Simulation summary

WGe2 [I4/mmm], Zr substituting for W, 1 in 9 by PBEsol => density of states within about 0.4 eV of the Fermi level 0.299 states/eV per atom
Rb4KF5(100) [I4/mmm, tetragonal], 7.9 Å thin film by SevenNet-l3i5+D3(BJ) (machine-learned potential) => surface energy 0.5 J/m2
YAlCO [P6_3mc, hexagonal], nitrogen-on-carbon substitution, 1/8 substitution by HSE06 => substitution energy -0.8 eV
IrCoNiAl3(010) [Amm2, orthorhombic], 4.1 Å thin film by PBEsol => surface energy 2.1 J/m2
Sc3Ru2Cu [P4/mmm], (110) surface, 6.8 Å film by r2SCAN-L => computed band gap 0.0 eV
ZrCoGa [P-62m] by WC => density of states within about 0.4 eV of the Fermi level 0.704 states/eV per atom
MgCr5Te8 [F-43m, cubic] by SevenNet-0 (machine-learned potential) => volume 28 Å³/atom
Ru2Al3 [I4/mmm, tetragonal], tantalum-on-ruthenium substitution, 1/10 substitution by r2SCAN => lattice constant a 3.091 Å, lattice constant c 14.50 Å, mean distance from the doped site to its 14 nearest neighbours 2.848 Å, change in volume per atom 2.497 %
PdFeTe2 [P-3m1] by LDA (remark: doubtful) => bulk modulus 86 GPa
Cu2SnCl6 [R-3, rhombohedral], free-standing 2D crystal, 2-layer stack by PET-OMat-S+D3(BJ) (machine-learned potential) => cleavage energy 0.3 J/m2
Ti2GaC(11-20) [R-3m, rhombohedral], 7.6 Å thin film by HSE06 (remark: doubtful: it includes the strain energy of another functional's geometry) => surface energy 2.7 J/m2
NbPtGe(001) [Pnma, orthorhombic], 15.0 Å thin film by HSE06 (remark: doubtful: it includes the strain energy of another functional's geometry) => surface energy 2.0 J/m2